First-principles data

Ta2O5 (tantalum(V) oxide) (space group Cmmm), ε_biaxial = +0.8%, strain plane (001)
functional: DFT (PBE)
calculated widest gap near the Fermi level: 2.159 eV
calculated gap between filled and empty levels: 2.159 eV
measured: unstrained Ta2O5 (phase not stated): band gap 4.0 eV

Zn3S2Se (space group P3m1), As-on-S substitution (site 2 of 2), 1 of 8 replaced
functional: HSE03
calculated widest gap near the Fermi level: 2.257 eV
calculated gap between filled and empty levels: 0.000 eV